Computed values

* Ni-Mn compound NiMn in R-3m, (10-10) face, 7.7 Å slab: DFT (PBE) (remark: doubtful) electronic density of states near the Fermi level (within about 0.2 eV) 1.860 states/eV per atom
* KNa2AuO2 (potassium sodium gold oxide) in Pnnm, (001) face, 7.9 Å slab: PBE+D3 IP 2.98 eV
* BAs in P3m1, sheet, 4 layers: HSE06@PBE (remark: doubtful) IP 5.13 eV
* Cd3S2Te2Zn in Cmm2: DFT (r2SCAN) average volume per atom 28.4 Å^3/atom
* SnO2 in P3121, (0001) surface, 6.4 Å film: DFT (PBE) IP 8.02 eV; vs experimental value: SnO2 (P42/mnm): ionisation energy 8.6 eV
* wurtzite GaP (10-10) in P63mc, 6.6 Å slab: PBEsol+SOC IP 5.37 eV; vs experimental value: GaP (F-43m): ionisation energy 6.01 eV
* zircon-type BNbO4 (110), 8.9 Å slab: PW91 IP 7.94 eV
* Bi2Sb2SeTe5 in C2/m, ultrathin sheet, 1-layer slab: DFT (LDA) IP 5.40 eV
* BP in Fm-3m: DFT (PBE) calculated electronic band gap 0.00 eV; vs experimental value: BP (zinc blende, F-43m): band gap 2.0 eV
* CNTaTi in R3m, neutral vacant Ti site, relative to the pure elements, supercell of 28 atoms: DFT (PBEsol) defect formation enthalpy ΔH_f 4.31 eV
* Mo2S2Se4W in Cm: PBE+D3(BJ) mean interlayer distance 6.252 Å
* BiSb3SeTe5 (010) in Cm, 4.3 Å slab: PBE+D4 IP 4.78 eV